Calculated properties

Crystal & System & Theory & Remark & Result \\
\hline
a-Si3N4 surface bearing 4.3 NH2 groups and 4.3 NH groups per nm² & reaction N-H* + Ru(EtCp)2 → N-Ru(EtCp)* + EtCpH (Ru(EtCp)2 = bis(ethylcyclopentadienyl)ruthenium) at a full inhibitor layer of hexafluoroacetylacetone (enol) (bound by Hhfac + NH2* → C5HO2F6* + NH3; 1.7 per nm²), less one molecule per cell,, in-plane cell area 1.16 nm², pressure of the gas 10 Pa & transition-state theory on r2SCAN+rVV10 & not checked against measurements; its edge-sharing tetrahedra may be unusually reactive; one patch of a glass that a learned potential made; the slab has a lower form; with estimated vibrations & common logarithm of k_des in s⁻¹ for the volatile product at 250 °C 6.5; log10 of the reaction probability per impingement at T = 250 °C -18.9 \\
amorphous SiO2 with 4.1 OH per nm² & reaction Mo(CO)6 → Mo(CO)5* + CO at a full inhibitor layer of butyl(dimethylamino)dimethylsilane (bound by SiMe2(nBu)(NMe2) + H* → SiC6H15* + C2H7N; 2.1 per nm²), less one molecule per cell,, 1.45 nm² cell, gas at 10 Pa & transition-state theory on r2SCAN+rVV10 & not checked against measurements; one patch of a glass that a learned potential made; the slab has a lower form; with estimated vibrations & common logarithm of k_des in s⁻¹ for the volatile product at 250 °C 12.4; log10 of the reaction probability per impingement at T = 250 °C -12.5 \\
amorphous Ta2O5 with 4.7 OH per 100 Å² of surface & reaction C6H6N* + H2O → aniline + OH* at a full inhibitor layer of aniline (bound by aniline + OH* → C6H6N* + H2O; 3.9 per nm²), in-plane cell area 1.27 nm², pressure of the gas 10 Pa & transition-state theory on r2SCAN+rVV10 & this method missed its lab check on layers' densities and losses; one patch of a glass that a learned potential made; the slab has a lower form & common logarithm of k_des in s⁻¹ for the volatile product at 250 °C 6.3; log10 of the reaction probability per impingement at T = 250 °C -0.9 \\
bare Mo(110) & reaction C6H9* + H2O → hexyne + OH* at a full inhibitor layer of 3-hexyne (bound by hexyne → C6H9* + ½ H2; 3.3 per nm²), 1.54 nm² cell, gas at 10 Pa & transition-state theory on r2SCAN+rVV10 & this method missed its lab check on layers' densities and losses & common logarithm of k_des in s⁻¹ for the volatile product at 250 °C -1.1; log10 of the reaction probability per impingement at T = 250 °C -8.5 \\
Ru(dmbd)(CO)2* on a-TiO2 (4.1 OH per nm²), formed via Ru(dmbd)(CO)3 → Ru(dmbd)(CO)2* + CO & reaction Ru(dmbd)(CO)2* + H2 → Ru(dmbd)(CO)2(H2) (which leaves the surface), in-plane cell area 1.46 nm², pressure of the gas 10 Pa & transition-state theory on r2SCAN+rVV10 & not checked against measurements; one patch of a glass that a learned potential made & common logarithm of k_des in s⁻¹ for the volatile product at 250 °C 11.4; log10 of the reaction probability per impingement at T = 250 °C -5.2 \\
amorphous HfO2 with 6.7 OH per 100 Å² of surface & reaction C4H10N* + H* → BuNH2 at a full inhibitor layer of butylamine (bound by BuNH2 + OH* → C4H10N* + H2O; 4.2 per nm²), 1.19 nm² of surface per supercell & transition-state theory on r2SCAN+rVV10 & this method missed its lab check on layers' densities and losses; one patch of a glass that a learned potential made & common logarithm of k_des in s⁻¹ for the volatile product at 250 °C 10.3 \\